First-principles data

The ligand transfer F* + HCOOH → HCOO* + HF, which hands HCOO to a top Al atom (originally bonded to 5 F) on (01-12) surface of α-AlF3 at its pentacoordinate site (periodic surface cell, 1.92 nm² in area) was studied in r2SCAN+rVV10, where its oxygen-aluminum distance in the transition-state geometry, for the bond that forms equals 1.84 Å, its hydrogen-fluorine distance in the transition-state geometry, for the bond that forms equals 1.00 Å, its H-O separation at the saddle point (bond broken in the reaction) equals 1.40 Å and its lower bound for the TS imaginary mode (magnitude) equals 195 cm^-1.

Within r2SCAN+rVV10, the ligand transfer F* + Sn(acac)2 → acac* + SnF(acac), which hands acac to a top Al atom (originally bonded to 2 O and 2 F) on amorphous Al2O3 with 7.2 F per nm² (1.11 nm² cell) (remark: one patch of a glass that a learned potential made; the surface is metastable, as it has a lower form) is found to have an oxygen-aluminum distance in the transition-state geometry, for the bond that forms of 1.80 Å, a tin-fluorine distance in the transition-state geometry, for the bond that forms of 2.31 Å, a Sn–O distance at the saddle point, shorter of two bonds broken by the reaction of 2.32 Å, a r‡(Sn-O), longer of two cleaved bonds of 2.66 Å, a F-Al separation at the saddle point (bond broken in the reaction) of 1.76 Å and a lower bound for the TS imaginary mode (magnitude) of 36 cm^-1.